With r²SCAN on r²SCAN+rVV10 geometries, we obtain for reacted C2H2 (turned into C2H3O (with OH from the slab, on Si)) on hydroxylated α-cristobalite SiO₂(101) (single silanols, 4.9 OH/nm²) (surface coverage 0.61 nm⁻²) (remark: other products may be lower) a shift of the vacuum level by the adsorbate (relative to the adsorbate-free surface) of -0.13 eV.